Calculated properties

1. CsAu<sub>2</sub>AsS<sub>4</sub> in I222: r2SCAN+rVV10 volume 27.9 Å³/atom